Q: What does r²SCAN molecular dynamics give for the recoil ejection of Si(NH2) from the surface of rearranged form of amorphous Si3N4 with NH2 and NH (kick along the outward normal to the group Si(NH2) as a whole, which has 3 Si-N bonds to the surface and whose Si lies 2.25 Å below the highest atom, 1.16 nm² cell at 0 K, one trajectory after a recoil of 15.18 eV) (remark: a learned potential made the glass)?
A: The ΔE_pot(t = 132.42 fs) is 11.16 eV and the ΔE_pot(t = 186.79 fs) is 11.58 eV.

Task: estimate the r²SCAN molecular dynamics result for one impact of a neutral 35 eV Ar atom on F-terminated Si(100)-(2×1) (one F per dimer atom) (incident along the normal, on a line that passes 1.31 Å from Si 2.5 Å below the top and 0.63 Å from Si 3.9 Å below the top, slab at 0 K, depths below the host's highest atom, negative above it) (remark: one trajectory, not a mean).
Answer: ΔE_pot(t = 570.8 fs) 11.15 eV

Task: estimate the r²SCAN molecular dynamics result for one impact of a neutral 14.3 eV Xe atom on bare Pt(111) (incident at 45° from the normal, on a line that passes 1.61 Å from Pt at the top and 1.20 Å from Pt at the top, slab at 0 K, depths below the host's highest atom, negative above it) (remark: one trajectory, not a mean).
Answer: ΔE_pot(t = 320.8 fs) 1.97 eV

Q: What does r²SCAN molecular dynamics give for one impact of a neutral 5 eV Ar atom on graphite(0001) slab (incident at 60° from the normal, on a line that passes 1.79 Å from C at the top and 1.37 Å from C at the top, slab at 0 K, depths below the host's highest atom, negative above it) (remark: the total energy wasn't well conserved; one trajectory, not a mean)?
A: The ΔE_pot(t = 223.5 fs) is 0.15 eV.

Q: What does r²SCAN molecular dynamics give for one impact of a neutral 8 eV He atom on pristine W(100) (incident along the normal, on a line that passes 1.36 Å from W at the top and 1.23 Å from W 1.5 Å below the top, slab at 0 K, depths below the host's highest atom, negative above it) (remark: one trajectory, not a mean)?
A: The ΔE_pot(t = 25.4 fs) is 6.79 eV, the ΔE_pot(t = 31 fs) is 6.40 eV, the ΔE_pot(t = 38.9 fs) is 2.00 eV, the ΔE_pot(t = 46.7 fs) is 0.67 eV, the ΔE_pot(t = 50.3 fs) is 0.49 eV and the ΔE_pot(t = 57.5 fs) is 0.51 eV.